crystal, space group, theory, result
CoNi6Cu, "P4/mmm, #123", r2SCAN, dNN(Co–Ni) 2.45 Å; shortest Ni–Ni bond length 2.45 Å; dNN(Ni–Cu) 2.47 Å
Bi2ThO4Se, P4/mmm, r2SCAN, dNN(Bi–O) 2.33 Å; dNN(Th–O) 2.41 Å; dNN(Bi–Se) 3.33 Å
NaOs2Br8, "P-1, #2", r2SCAN+rVV10, shortest Os–Os bond length 2.24 Å; dNN(Os–Br) 2.43 Å; dNN(Na–Br) 2.96 Å
Tl2FePd3S6, "P-3m1, #164", r2SCAN, dNN(Fe–S) 2.32 Å; dNN(Pd–S) 2.36 Å; dNN(Tl–Pd) 3.11 Å
Sr2MnPd4As3, P-4m2, r2SCAN, dNN(Pd–As) 2.50 Å; dNN(Mn–Pd) 2.57 Å; dNN(Sr–As) 3.29 Å
MnInCl6, C2, r2SCAN+U+rVV10, dNN(Mn–Cl) 2.29 Å; dNN(In–Cl) 2.49 Å
FeSbSe, "Pmn21, #31", r2SCAN, dNN(Fe–Se) 2.43 Å; dNN(Fe–Sb) 2.51 Å
CaAu4Sb, "F-43m, #216", r2SCAN, shortest Au–Au bond length 2.80 Å; dNN(Au–Sb) 3.29 Å; dNN(Ca–Au) 3.29 Å
CsPaSe2Cl, "P21/m, #11", r2SCAN+rVV10, dNN(Pa–Cl) 2.66 Å; dNN(Pa–Se) 2.80 Å; dNN(Cs–Cl) 3.41 Å
Mn2Pd6Ag, "C2/m, #12", r2SCAN, dNN(Mn–Pd) 2.70 Å; dNN(Pd–Ag) 2.75 Å
TiPdP, Pnma, r2SCAN, dNN(Pd–P) 2.36 Å; dNN(Ti–P) 2.55 Å
Rb2SnI2Br4, "I4/mmm, #139", r2SCAN+rVV10, dNN(Sn–Br) 2.63 Å; dNN(Sn–I) 2.83 Å; dNN(Rb–I) 3.84 Å